First-principles data

When the reaction O-AlMe2* + H → O-AlMe(CH2)* + H2 (hydrogen abstraction by a radical; following O-H* + AlMe3 → O-AlMe2* + CH4; the grafted Al is bonded to one O and one OH of the surface) on α-cristobalite SiO2(101) with 4.9 single silanols per nm² (1.63 nm² cell) is calculated with RPBE//r2SCAN+rVV10 (remark: not checked against measurements), the forward reaction barrier from the adsorbed state is 0.16 eV, the E_TS − E(separated reactants) is 0.22 eV, the ΔE‡_rev (adsorbed products) is 0.44 eV and the energetic span of the reaction path, desorption included (largest rise from any state to a later one) is 0.22 eV.

We ran HSE06 hybrid DFT on a vacant Si site (Va(Si)) in zircon-type HfSiO4 (in its lowest form at each charge) (remark: the same atoms are lower as another defect; the supercell may bias an open shell's anisotropy; not checked against measurements) and found that its hydrostatic strain-induced shift in formation energy for charge state q = 0 at ΔV/V = -1.5% is 85 meV, its hydrostatic strain-induced shift in formation energy for charge state q = 0 at ΔV/V = +1.5% is -114 meV, its strain-induced shift in formation energy under -2% in-plane biaxial strain on (001), charge state q = 0 is 140 meV, its strain-induced shift in formation energy under +2% in-plane biaxial strain on (001), charge state q = 0 is -287 meV, its ΔE_form (-1% strain, uniaxial stress ∥ [100], q = 0, most stable orientation) is 29 meV and its ΔE_form (+1% strain, uniaxial stress ∥ [100], q = 0, most stable orientation) is -73 meV.

When the initial uptake of bis(ethylcyclopentadienyl)ruthenium after the inhibitor trimethoxy(phenyl)silane (100 Pa; a full layer wherever it stays) on bare TiN(100) versus methylated amorphous SiO2 (a model of SiOCH), with 2.8 Si-CH3 and 1.4 OH per nm² (precursor at 10 Pa) is calculated with transition-state theory on optB88-vdW//r2SCAN+rVV10 (no better than guessing on published processes) (remark: r2SCAN+rVV10 missed its lab check on sticking probabilities; first steps on ideal surfaces, not a film's selectivity; one patch of a glass that a learned potential made; the limits are for a further step that takes 1 s or no time; the slab may have a lower form; this approach missed its lab check on selectivity; uptake on SiOCH may be too high; uptake on TiN(100) may be too low), the lower limit of the base-10 logarithm of the rate of uptake on TiN(100) relative to that on SiOCH at 250 °C is 8.8, the lower limit of the base-10 logarithm of the rate of uptake on TiN(100) relative to that on SiOCH at 350 °C is 6.6, the upper limit of log10 of the uptake rate on TiN(100) over that on SiOCH at 250 °C is 11.1 and the upper limit of log10 of the uptake rate on TiN(100) over that on SiOCH at 350 °C is 8.6.

When an intrinsic stacking fault parallel to (111) in randomly alloyed cubic (zinc-blende) Ga0.5Al0.5As (without segregation) is calculated with PBEsol on r2SCAN geometries (remark: the same calculation in r2SCAN missed its lab check), the specific fault energy is 30.0 mJ/m².

We ran B2GP-PLYP-D3(BJ)//ωB97X-D3(BJ) on the gas-phase dissociative electron attachment e⁻ + Ta(iPr)F4 → Ta(iPr)F3 + F⁻ (remark: not checked against measurements) and found that its 0 K thermochemical limit for the reaction is 2.75 eV.

When a freestanding (110)-oriented film of SnO2 in the α-PbO2 structure (Pbcn, 3 cation layers thick) (indexed on a 4.7 × 5.7 × 5.2 Å cell, bare) is calculated with one-shot HSE06 on r2SCAN+rVV10 orbitals and geometries (remark: not checked against measurements; a one-shot gap may be too wide; the k-mesh can miss a band edge), the depth of the bulk conduction band minimum below the mean vacuum level of the two faces is 5.60 eV.

When a C atom (in C2H5Zn; bonded to 2 H, C and Zn) of reacted ZnEt2 (split into C2H5Zn (on O) and C2H5 (on In)) on bare amorphous InGaZnO4 (coverage 0.86 per nm²) is calculated with r2SCAN ΔSCF on r2SCAN+rVV10 geometries (remark: its lab check passed, but had no case like this; one small patch, and a learned potential made the glass; other products may be lower), the C 1s XPS peak position on a binding-energy scale zeroed at the adsorbate-free surface's vacuum level and calibrated with one measured line is 288.83 eV.

We ran RPBE//rev-vdW-DF2 on the decomposition of surface-bound CH3NH to surface-bound CH3N and hydrogen adatom on Mo(110) (remark: not checked against measurements) and found that its reaction energy with each species adsorbed separately is -0.96 eV.

We ran r2SCAN+rVV10//rev-vdW-DF2 on the reaction Ru(acac)3(g) + 2 SiH3Cl(g) → RuSi(s) + 3 CH3CHO(g) + 2 CH3CCH(g) + SiCl2(g) + 3 CO(g) + 7/2 H2(g) (acac: acetylacetonate) (remark: this method missed its lab check, putting depositions too far uphill) and found that its ZPE-uncorrected reaction energy (electronic energies only) is 9.69 eV, its free energy of reaction, ΔG_r, at 200 °C and a partial pressure of 1 bar for each gas is 1.68 eV, its free energy of reaction, ΔG_r, at 300 °C and a partial pressure of 1 bar for each gas is 0.20 eV and its free energy of reaction, ΔG_r, at 400 °C and a partial pressure of 1 bar for each gas is -1.27 eV.

We ran RPBE on the Σ37 (43-70) twin boundary in WC-type TaN (remark: not checked against measurements) and found that its E_GB is 1.883 J m⁻².

When the gas-phase dissociative ionization e⁻ + ReO2Me → ReO2 + CH3⁺ + 2 e⁻ is calculated with B2GP-PLYP-D3(BJ)//ωB97X-D3(BJ) (remark: not checked against measurements), the 0 K thermochemical limit for the reaction is 13.30 eV.

We ran HSE06 at r2SCAN's lattice on interstitial O (O(i)) in c-In2O3 (charge +2, C1 symmetry, local vibrational mode: the highest of 2) (remark: its lab check passed, but had no case like this) and found that its harmonic frequency is 1005 1/cm.

We ran transition-state theory on r2SCAN+rVV10 on the reaction PH3(g) + CH3* → PH2* + CH4(g) (exchange with a surface group; the molecule's H atom bonds to the surface group's C atom, and the rest of the molecule stays on the surface) at a surface Al atom on AlAs (110) surface, otherwise clean (a neighbouring As bears H, 1.36 nm² cell) (remark: not checked against measurements) and found that its common logarithm of the barrier-crossing frequency per free site, in s⁻¹, from the gas at 1 Torr and 400 °C is 1.7, its common logarithm of the barrier-crossing frequency per free site, in s⁻¹, from the gas at 1 Torr and 550 °C is 1.8, its common logarithm of the barrier-crossing frequency per free site, in s⁻¹, from the gas at 1 Torr and 700 °C is 1.8, its log10 k_ads→TS (k in s⁻¹) at 400 °C is 4.3, its log10 k_ads→TS (k in s⁻¹) at 550 °C is 5.7 and its log10 k_ads→TS (k in s⁻¹) at 700 °C is 6.6.

We ran B2GP-PLYP-D3(BJ)//ωB97X-D3(BJ) on the electron-attachment-induced cleavage of vapor-phase MnO2Cl into neutral MnOCl and the atomic oxygen anion (remark: not checked against measurements; a ground state's spin is unsure; spin-contaminated) and found that its 0 K thermochemical limit for the reaction is 2.61 eV.

When V_O defect in the interface region of a-SiO2 on a-InGaZnO4, interface model 2 (0.5 Å into the amorphous SiO2 from interface 2, at a site bonded to 1 Si + 2 Zn) is calculated with HISS (remark: one site in one model; shallow levels aren't counted; includes a wider rearrangement of the stack), the energetically favored charge state with the Fermi level at the top of the valence band of amorphous InGaZnO4 is 2 e and the equilibrium defect charge in the n-type limit, E_F = E_C of amorphous InGaZnO4 is 0.00 e.

We ran PBE0-D3(BJ)/SMD//B3LYP-D4 on hydrolysis of the Ga–As bond in the GaAs cluster model Ga(OH)2(H2O)-AsH2 by H2O in aqueous solution (2 further explicit waters, in pure water, hydrolysis) (remark: this method missed its lab check; the change with temperature is unreliable; the metal has fewer neighbors than in many solids, so may react far more easily than its film; the metal may hold too few waters; ωB97M-V's barriers on metals are below measured ones) and found that its log10 of the per-bond transition state theory rate in s⁻¹ at 80 °C in pure H2O is 2.4 and its log10 of the per-bond transition state theory rate in s⁻¹ at 160 °C in pure H2O is 2.5.

We ran r2SCAN meta-GGA on Pb substituting for Si at the interstitial-type Frank partial in Si (space group Fd-3m) (Burgers vector 1/3⟨111⟩, line along ⟨110⟩, fault plane (111), core structure: 5/7 ring, with every atom fourfold, one defect per 15.4 Å of line) and found that its nearest-neighbor distance of Pb in bulk, q = 0 is 2.58 Å, its Lowdin charge of Pb, bulk defect in charge state 0 is 0.08 e and its bulk defect relaxation volume (q = 0) is 14.3 Å3.

We ran r2SCAN + transition-state theory with r2SCAN vibrations on Os2Al3 (space group I4/mmm) (0.2 at.% excess Al) (remark: this method missed its lab check on diffusion in compounds; a lower path may exist; uses lower magnetic states in which it wasn't relaxed) and found that its activation energy for net-transport (non-tracer) diffusion of Os along the c axis at 300 °C is 3.71 eV, its lg D of Os parallel to c at 100 °C, mass-transport diffusivity rather than tracer diffusivity, D in cm² s⁻¹ is -54.5, its lg D of Os parallel to c at 300 °C, mass-transport diffusivity rather than tracer diffusivity, D in cm² s⁻¹ is -36.9, its lg D of Os parallel to c at 400 °C, mass-transport diffusivity rather than tracer diffusivity, D in cm² s⁻¹ is -32.1, its D_0,c(Os), net-transport diffusivity, not tracer is 5e-05 cm²/s and its activation volume for net-transport (non-tracer) diffusion of Os along the c axis is 0.77 atomic volumes.

When Ru replacing Al at an asymmetric grain boundary of CsCl-type RuAl (Σ = 75, boundary planes (3 -4 0) and (2 -11 10), misorientation angle 52.2°) (lowest arrangement found, 1.5 antisite atoms per nm²) is calculated with DFT (PBEsol) (remark: not checked against measurements), the segregation energy averaged over the antisite atoms (from a substitutional site in bulk RuAl, negative = favourable) is -0.79 eV.

We ran r2SCAN+rVV10 on rescaled r2SCAN geometries on one F atom captured by the Ti monovacancy in TiAlN2 (space group I41/amd) (F next to 2 Ti and 5 N and 1 Al, one Al atom moved from its own site to a site of Ti) (remark: not checked against measurements; the lone vacancy reconstructs, with one Al atom moved from its own site to a site of Ti) and found that its binding energy E_b between the vacancy and the F interstitial (zero-point vibrations omitted, positive if binding is favourable) is 1.58 eV and its F–vacancy binding energy (relative to interstitial F, positive for attraction, with r2SCAN ZPE correction) is 1.57 eV.

We ran RPBE//rev-vdW-DF2 on the reaction cyclo[C(CH3)(SiCl2)CHCHCHCH]* → cyclo[C(CH3)(SiCl)CHCHCHCH]* + Cl* on Si-terminated PtSi(011) (axes b < a < c) (remark: not checked against measurements; the surface itself rearranges) and found that its reaction energy with each species adsorbed separately is -0.32 eV.

When an ordered monolayer of the carboxylic acid C13H10O2 (R-COOH → RCOO* + H*, R = biphenyl-4-yl, H* on a surface anion) on bare anatase TiO2(101) slab (5.17 molecules per nm², 2 per cell) is calculated with rev-vdW-DF2 (remark: this kind of calculation missed its lab check; protons moved, so the layer isn't quite the equation's product), the d_SAM (top uncoated-surface atom to top adsorbate atom, excl. H) is 10.5 Å.

When the dissociation of adsorbed SiF2CH3 into adsorbed SiFCH3 and adsorbed F on the Si-terminated (021) surface of C49-TiSi2 (indexed with a < c < b) is calculated with harmonic transition-state theory on optB88-vdW//rev-vdW-DF2 (remark: the same calculation in rev-vdW-DF2 missed its lab check on barriers), the log10(k_1/s⁻¹), forward step, T = 200 °C is 3.8, the log10(k_1/s⁻¹), forward step, T = 300 °C is 5.4, the log10(k_1/s⁻¹), forward step, T = 400 °C is 6.4 and the log10(k_rev/s⁻¹) at 300 °C, per site at unit coverages is 7.4.

When the decomposition of surface-bound CHOH to surface-bound COH and hydrogen adatom on Rh(211) is calculated with r2SCAN+rVV10//rev-vdW-DF2 (remark: not checked against measurements; the slab's lower magnetic state isn't used), the reaction energy with each species adsorbed separately is -0.51 eV.